{"formula": "OH-terminated α-cristobalite SiO2(101) bearing 4.9 single Si–OH groups per square nanometer", "case": "surface O atom (bonded to Si, and to Hf of the adsorbate; 0.3 Å below the adsorbate-free surface's top heavy atom) beside the adsorbed product of the step O-HfCl2(OH)* + H2O → O-HfCl(OH)2* + HCl (earlier: HfCl4 binds at O-H and loses Cl as HCl, then H2O replaces the grafted group's Cl with OH, releasing HCl), coverage 0.61 per nm²", "xc": "r2SCAN ΔSCF on r2SCAN+rVV10 geometries", "remark": "its lab check passed, but had no case like this; the product may have lower forms", "O 1s core-level binding energy (CLBE, from the surface's pre-adsorption vacuum level, aligned to one measured peak) [eV]": 537.30, "XPS chemical shift of O 1s from the substrate component [eV]": -0.67, "initial-state term of ΔEB(O 1s) relative to the substrate line [eV]": -0.15, "final-state component of the O 1s CLS (referenced to the substrate line) [eV]": -0.52}